First-principles data

r²SCAN predicts that Hf2AgIn (space group P4/mmm) has a ΔHf of -0.09 eV per atom.